beta-ZrSi [No. 63], uniaxial [100] strain of +0.75%
functional: DFT-r2SCAN
average DOS within approximately ±0.2 eV of the Fermi level: 0.255 states/eV per atom
⟨vF⟩: 5.017 10⁵ m/s
strain energy: 0.530 meV atom⁻¹
uniaxial stress σ (positive in tension): 1.332 GPa

TiMn2Se6 [P-3m1], at 4 GPa
functional: DFT (LDA)
average DOS within approximately ±0.2 eV of the Fermi level: 0.532 states/eV per atom
spin polarization P close to the Fermi level: -35.07 %
maximum local spin moment: 2.905 Bohr magnetons

rhombohedral Li2CaAg2As2 [No. 166], uniaxial [0001] strain of -0.75%
functional: LAK
average DOS within approximately ±0.2 eV of the Fermi level: 0.044 states/eV per atom

tetragonal CrCo6Sn [No. 123]
functional: DFT-PBEsol
remark: doubtful
average DOS within approximately ±0.2 eV of the Fermi level: 1.212 states/eV per atom
spin polarization P close to the Fermi level: -62.02 %
maximum local spin moment: 1.258 Bohr magnetons